* Ga3Al2P3S3 (space group Pmm2): DFT (r2SCAN) vibrational frequency with the highest IR intensity 517 cm⁻¹, IR intensity of the most intense mode 863 km/mol, IR intensity summed over all modes 4497 km/mol, maximum polar-mode LO frequency ωLO 552 cm⁻¹